Calculated properties

Task: estimate the r2SCAN result for In substituting for Sn in Fe3SnC in Pm-3m (1 in 8) (remark: doubtful: the cells may be in different spin or electronic states, so their differences needn't come from the stated change).
Answer: density of states within about 0.4 eV of the Fermi level 0.668 states/eV per atom